According to r²SCAN+rVV10, the reaction Ge-O + HBr → Ge-Br + H-O of one molecule with one Ge-O bond in amorphous GeO2 (at one 1.74 Å bond picked as typical, with the attacked Ge bonded to 4 O, and the leaving O to 2 Ge at an angle of 127° to the bond, in the product) (remark: a learned potential made the glass; the attacked bond doesn't fully break) has a net charge on the attacked Ge by Bader partitioning of 2.35 e, a Bader charge q(O) of the leaving atom of -1.26 e, a Bader charge on the Br atom of the molecule of -0.46 e and a Bader effective charge of the H atom that undergoes transfer of 0.67 e.

At the r²SCAN+rVV10 level, the reaction Ge-Se + HF → Ge-F + H-Se of one molecule with one Ge-Se bond in amorphous GeSe (at one 2.37 Å bond picked for a low transition state, with the attacked Ge bonded to 2 Se and 2 Ge, and the leaving Se to 2 Ge at an angle of 113° to the bond, before the molecule comes) (remark: a learned potential made the glass) shows a net charge on the attacked Ge by Bader partitioning of 0.49 e and a Bader charge q(Se) of the leaving atom of -0.62 e.

According to r²SCAN+rVV10, the reaction Ge-S + NH3 → Ge-NH2 + H-S of one molecule with one Ge-S bond in amorphous GeS$_2$ network (at one 2.23 Å bond picked as typical, with the attacked Ge bonded to 4 S, and the leaving S to 2 Ge at an angle of 109° to the bond, with the molecule beside it, before it reacts) (remark: a learned potential made the glass) has a net charge on the attacked Ge by Bader partitioning of 1.53 e, a Bader charge q(S) of the leaving atom of -0.75 e, a Bader charge on the N atom of the molecule of -1.27 e and a Bader effective charge of the H atom that undergoes transfer of 0.48 e.

According to r²SCAN+rVV10, the reaction Ge-Se + NH3 → Ge-NH2 + H-Se of one molecule with one Ge-Se bond in amorphous GeSe2 (at one 2.35 Å bond picked as typical, with the attacked Ge bonded to 4 Se, and the leaving Se to 2 Ge at an angle of 107° to the bond, in the product) (remark: a learned potential made the glass) has a net charge on the attacked Ge by Bader partitioning of 1.27 e, a Bader charge q(Se) of the leaving atom of -0.35 e, a Bader charge on the N atom of the molecule of -1.33 e and a Bader effective charge of the H atom that undergoes transfer of 0.06 e.